## Bi8Te9 (space group R-3m), +0.75% biaxial strain in the (0001) plane
GFN1-xTB (tight binding) results
energy relative to the unstrained cell: 0.526 meV/atom
mean in-plane stress, positive in tension: 0.350 GPa

## silicon(IV) oxide (SiO2) (space group P212121), -0.75% biaxial strain in the (100) plane
non-SCC DFTB (tight binding) results
energy relative to the unstrained cell: 0.346 meV/atom
mean in-plane stress, positive in tension: -0.505 GPa

## CrS8Sn2W, ultrathin sheet, +1.5% biaxial strain in its plane
PET-OMat-S (machine-learned potential) results
energy relative to the unstrained cell: 2.041 meV/atom
mean in-plane stress, positive in tension: 0.821 N/m

## TaVN2 (space group P-6m2), -1.2% biaxial strain in the (10-10) plane
PET-MAD-S 1.6 (machine-learned potential) results
energy relative to the unstrained cell: 6.525 meV/atom
mean in-plane stress, positive in tension: -8.966 GPa

## silver(I) tellurite (Ag2TeO3) (space group C2/m), -3% uniaxial strain along [100], other dimensions held
PBE results
energy relative to the unstrained cell: 1.494 meV/atom
uniaxial stress, positive in tension: -0.841 GPa

## BeZnS2 (space group P3m1), -3% biaxial strain in the (0001) plane
PBE results
energy relative to the unstrained cell: 17.55 meV/atom
mean in-plane stress, positive in tension: -5.553 GPa

## Co2Ni3Si10 (space group I4/mmm), -4.5% biaxial strain in the (001) plane
PET-OMat-S (machine-learned potential) results
energy relative to the unstrained cell: 29.62 meV/atom
mean in-plane stress, positive in tension: -8.624 GPa

## monoclinic hafnium(IV) oxide (space group P21/c), -1.5% biaxial strain in the (100) plane
MACE-MPA-0 (machine-learned potential) results
energy relative to the unstrained cell: 6.837 meV/atom
mean in-plane stress, positive in tension: -6.364 GPa

## PtNi3 (space group Cmmm), +4.5% shear strain between [010] and [100]
MACE-MPA-0 (machine-learned potential) results
energy relative to the unstrained cell: 9.910 meV/atom
shear stress: 5.727 GPa

## WVC2 (space group Pmm2), +3.6% shear strain between [001] and [100]
PET-OMat-S (machine-learned potential) results
energy relative to the unstrained cell: 6.978 meV/atom
shear stress: 6.174 GPa

## Al3GaO8Zn2 (space group Cm), +0.8% biaxial strain in the (100) plane
PBEsol results
energy relative to the unstrained cell: 1.387 meV/atom
mean in-plane stress, positive in tension: 3.040 GPa

## Ge3Si (space group P3m1), +3.6% uniaxial strain along [11-20], other dimensions held
GFN1-xTB (tight binding) results
energy relative to the unstrained cell: 10.80 meV/atom
uniaxial stress, positive in tension: 3.904 GPa

## Ge2RuSi2Zr (space group C2), -3% uniaxial strain along [010], other dimensions held
MACE-MPA-0 (machine-learned potential) results
energy relative to the unstrained cell: 8.505 meV/atom
uniaxial stress, positive in tension: -6.130 GPa

## Zr3TiO8 (space group I-42m), -2% biaxial strain in the (110) plane
rigid-ion Morse (force field) results
energy relative to the unstrained cell: 10.07 meV/atom
mean in-plane stress, positive in tension: -7.498 GPa

## Co2NiSi6 (space group I4/mmm), +2% biaxial strain in the (100) plane
PET-OMat-S (machine-learned potential) results
energy relative to the unstrained cell: 6.933 meV/atom
mean in-plane stress, positive in tension: 4.116 GPa

## m-lithium zirconium oxide, +3% biaxial strain in the (001) plane
PBE results
energy relative to the unstrained cell: 10.36 meV/atom
mean in-plane stress, positive in tension: 5.362 GPa

## Mg3Se2Te (space group P3m1), +1.5% biaxial strain in the (0001) plane
PET-OMat-S (machine-learned potential) results
energy relative to the unstrained cell: 2.691 meV/atom
mean in-plane stress, positive in tension: 0.965 GPa

## AsGa3In2P4 (space group Imm2), +0.8% biaxial strain in the (010) plane
GFN1-xTB (tight binding) results
energy relative to the unstrained cell: 1.227 meV/atom
mean in-plane stress, positive in tension: 1.034 GPa

## As4In5P (space group I-4m2), +3% uniaxial strain along [110], other dimensions held
PET-OMat-S (machine-learned potential) results
energy relative to the unstrained cell: 6.074 meV/atom
uniaxial stress, positive in tension: 2.182 GPa

## elemental bismuth-IV, +0.5% biaxial strain in the (100) plane
PBEsol results
remark: doubtful
energy relative to the unstrained cell: 0.377 meV/atom

## Co3Cu3Ni4 (space group P3m1), +2% biaxial strain in the (0001) plane, other dimensions held
EAM (force field) results
energy relative to the unstrained cell: 10.18 meV/atom
mean in-plane stress, positive in tension: 6.786 GPa

## Ga3Al2InN3P3 (space group P31m), +3% biaxial strain in the (11-20) plane
PBEsol results
energy relative to the unstrained cell: 17.20 meV/atom
mean in-plane stress, positive in tension: 6.063 GPa

## tetragonal WO3 (space group P4/ncc), +3% uniaxial strain along [110]
CHGNet 0.3.0 (machine-learned potential) results
remark: doubtful
energy relative to the unstrained cell: 19.01 meV/atom
uniaxial stress, positive in tension: 14.52 GPa

## In2GaAlO6 (space group R3), +1.5% shear strain between [11-20] and [1-100]
SevenNet-0 (machine-learned potential) results
energy relative to the unstrained cell: 0.599 meV/atom
shear stress: 1.140 GPa